Simulation summary

Compound & Symmetry & Method & Remark & net magnetization [μB/atom] \\
\hline
BeIn$_{15}$As$_{15}$Te & Cm & HSEsol & - & 0.0 \\
ScO(OH) & R$\bar{3}$m & vdW-DF-cx & - & 0.0 \\
Mg$_{24}$Zn$_4$PdV$_3$O$_{32}$ & I4/mmm & r2SCAN+U & the magnetic order is undecided & 0.0 \\
Zn$_2$Ta$_2$NF$_{11}$ & C2/c & DFT-HSE06 & - & 0.0 \\
ZnInAl$_4$As$_5$Te & Pc & DFT-r2SCAN & - & 0.0 \\
Cu$_6$Te$_2$Se & P$\bar{3}$m1 & DFT-r2SCAN & - & 0.0 \\
LiSbS$_2$ & Pnma & rev-vdW-DF2 & - & 0.0 \\
Ni$_3$V$_2$O$_8$ & P4$_3$32 & r2SCAN+U & the magnetic order is undecided & 0.5 \\